1. adsorbate-free monoclinic HfO2(-111), reaction SiMe2(NMe2)2 → SiMe2(NMe2)* + NMe2* (dissociative adsorption), periodic surface cell, 1.31 nm²: RPBE//r2SCAN+rVV10 (remark: r2SCAN+rVV10 missed its lab check on barriers) reaction barrier, largest energy increase from a minimum to a saddle 0.59 eV, E_rev‡, largest minimum-to-saddle rise 0.26 eV
2. (100) surface of Si0.5Ge0.5 whose dimers each carry OH on silicon and H on germanium, on alternate sides of the row, etch step (*Ge)2(*GeH)Si(OH) + HF(g) → (*Ge)2SiF(OH) + *GeH2 (HF breaking the Si-Ge dimer bond), cleavage of the 2.46 Å bond of the Si initially coordinated by O at 1.66 Å and Ge at 2.39, 2.39 and 2.46 Å, cell area 1.22 nm²: r2SCAN+rVV10 (remark: this method missed its lab check on barriers; one random arrangement of the alloy) E_act (adsorbed reactants → TS) 1.61 eV, ΔE‡ measured from the separated reactants 0.95 eV, reverse barrier 2.41 eV